Calculated properties

compound  case  functional  remark  r_min at 1 eV [Å]  r_min at 3 eV [Å]  r_min at 10 eV [Å]  r_min at 30 eV [Å]  r_min at 100 eV [Å]  r_min at 300 eV [Å]
an isolated pair of neutral Na and Ga atoms  lowest electronic state found, head-on collision, by centre-of-mass energy  scalar-relativistic r²SCAN  not checked against measurements  2.045  1.776  1.421  1.133  0.876  0.656